First-principles data

With ωB97M-V//PBE0-D3(BJ), we obtain for gaseous Co(MeCp)(C4H6) (C4H6: butadiene) a ground-state spin multiplicity of 1. With r²SCAN, we obtain for Ti2Cd (#139) (r²SCAN geometry) a ballistic conductance per area (across the (001) plane) of 0.254 ×10¹⁵ S/m², a ballistic conductance per area (across the (100) plane) of 0.403 ×10¹⁵ S/m², a ballistic conductance per area (across the (110) plane) of 0.432 ×10¹⁵ S/m², a ballistic conductance per area (across the (101) plane) of 0.401 ×10¹⁵ S/m² and a ballistic conductance per area (across the (111) plane) of 0.433 ×10¹⁵ S/m². Calculations on the aqueous equilibrium [Cu(C2HO4)(H2O)2] ⇌ [Cu(C2O4)(H2O)]⁻ + H2O + H⁺ (ligand, in any protonation state: oxalate) with ωB97M-V/SMD//B3LYP-D4 with 12 explicit outer waters plus a DLPNO-CCSD(T) correction found without them (remark: the same calculation in ωB97M-V/SMD missed its lab check; the method's mean absolute error on like measurements is 1.9 log units) yield a pKa at 25 °C of 1.9. Calculations on the reaction butanal → butanal* (bound by its C and its O) on amorphous WO3, OH coverage 4.1 nm⁻² (native WOx model) (1.46 nm² slab cell, gas phase at 10 Pa) with transition-state theory on r²SCAN+rVV10 (remark: this method missed its lab check on sticking probabilities; a higher saddle may lie on the way; an unconfirmed saddle; from a constrained structure, not a true saddle; one patch of a glass that a learned potential made; with estimated vibrations) yield a log10 of the prefactor of the reaction from the adsorbed state in s⁻¹ (250 °C) of 11.4 and a log10 of the rate constant of the reaction from the adsorbed state in s⁻¹ (250 °C) of 2.3. With ωB97M-V/SMD//B3LYP-D4 with no outer waters, we obtain for C3H3NS(aq) (singlet; ligand, in any protonation state: thiazole) an intrinsic atomic orbital charge on the most negative donor atom of -0.42 e. Calculations on the reaction AlH(CH3)Br* → Al(CH3)Br* + H* on Al-terminated γ-TiAl(110) with rev-vdW-DF2 yield a Al-H distance in the transition state (breaking bond) of 2.03 Å, a magnitude of the transition state's imaginary frequency (rigid slab) of 261 cm-1, a net Bader charge on the adsorbate in the transition state of -1.14 e and a zero-point correction to the forward barrier of -0.07 eV. With HSE06, we obtain for a vacancy–hydrogen defect pair (V_{Zn}–H_{i}) in B4 ZnO (charge 0, spin 1/2, about C1 symmetry, nucleus: O with 3 Zn at 2.00 to 2.01 Å, with the most spin) an isotropic ¹⁷O hyperfine coupling a of -53.1 MHz, an axial ¹⁷O hyperfine coupling b (A∥ = a + 2b) of -123 MHz, a quadrupole coupling eQVzz/h of ¹⁷O of -13.0 MHz, a field-gradient asymmetry η of 0.01, a net spin on the atom (in its Voronoi cell) of 0.837 electrons and a net s spin on the atom (in its PAW sphere) of 0.013 electrons. With r²SCAN with HSE06 band edges, we obtain for chlorine at an interstitial site in monoclinic ZrO2 (atoms exchanged with reservoirs of the pure elements) (remark: a lower state may be missing; not checked against measurements) a formation energy with Fermi level in mid gap of 3.49 eV and a most stable charge with Fermi level in mid gap of -1 e. Calculations on CaSi (Cmcm) (stoichiometric crystal) with PBEsol + transition-state theory with r²SCAN vibrations (remark: the same calculation in r2SCAN missed its lab check on diffusion in compounds; a lower path may exist) yield a Arrhenius activation energy at 300 °C of the net-transport (not tracer) diffusivity of Si (along b) of 2.76 eV, a log10 of the net-transport (not tracer) diffusivity of Si in cm²/s at 100 °C (along b) of -36.9, a log10 of the net-transport (not tracer) diffusivity of Si in cm²/s at 300 °C (along b) of -23.9 and a log10 of the net-transport (not tracer) diffusivity of Si in cm²/s at 400 °C (along b) of -20.3. With PBEsol, we obtain for CaNi2Si (#194) (remark: not checked against measurements) a product ρλ of resistivity and mean free path (constant mean free path, along a) of 7.15 ×10⁻¹⁶ Ω m², a product ρλ of resistivity and mean free path (constant mean free path, along c) of 31.6 ×10⁻¹⁶ Ω m² and a product ρλ of resistivity and mean free path (constant mean free path, averaged over directions) of 9.63 ×10⁻¹⁶ Ω m². With scalar-relativistic r²SCAN, we obtain for an isolated pair of neutral C and Bi atoms (lowest electronic state found, spin-unrestricted) (remark: spin-contaminated, so the true ground state's may differ) a net number of unpaired spins (2 Å apart) of 1. With r²SCAN+rVV10, we obtain for the reaction [C4H10O3P]H* + HfCl4 → [C4H10O3P]HfCl3* + HCl at a full inhibitor layer of butylphosphonic acid (bound by BuPO3H2 → PC4H10O3* + ½ H2; 5.4 per nm²) on bare W(110) slab (slab cell with a surface area of 1.48 nm²) (remark: not checked against measurements; from a constrained structure, not a true saddle) a transition-state energy (relative to the separated reactants) of 2.63 eV and an activation barrier (from the adsorbed state) of 3.09 eV. Calculations on tetragonal (P42/nmc) HfO2 with Ta on 12.5% of the cation sites and compensating vacancies on 3.12% of the cation sites (stress-free, one quasi-random Hf27Ta4O64 cell) with HSE06 (remark: not checked against measurements; the tetragonal cell is distorted, and is tetragonal only on average) yield a calculated band gap (counting any defect levels) of 5.37 eV. Calculations on the step in which adsorbed AlH(CH3)2F and adsorbed IrF5 react to give adsorbed Ir(CH3)F5 and adsorbed AlH(CH3)F on Al/Ir-terminated IrAl(110) with r²SCAN+rVV10//rev-vdW-DF2 (remark: this method puts whole depositions too far uphill; a bond is so stretched that an adsorbate may be little more than its pieces) yield a reaction energy (each species adsorbed separately) of 0.87 eV. Calculations on a Zn atom (bonded to 4 O; 3.75 Å from the defect) at interstitial H (charge -1; as a hydroxyl; nearest metals Zn at 2.3 Å, Zn at 2.4 Å, Zn at 2.8 Å, Zn at 2.8 Å and In at 2.8 Å) in amorphous phase of In-Ga-Zn-O with 5:1:6 cation stoichiometry with LAK on r²SCAN geometries (remark: such values missed their lab check; a learned potential made the glass; it may ionize in a larger cell; metals trap two of the electrons, and in HSE06 such forms are almost never as stable as charge +1; includes a lasting rearrangement of the glass) yield a quadrupole coupling C_Q of ⁶⁷Zn of 16.5 MHz. With PBEsol, we obtain for the (21-32) twin boundary in hcp Os (remark: not checked against measurements) a work of separation of 6.03 J/m².